First-principles data

BaCdF₄ (space group Cmc2₁) | r2SCAN+D3(BJ) (remark: doubtful: it includes the strain energy of another functional's geometry) | energy of formation -3.32 eV per atom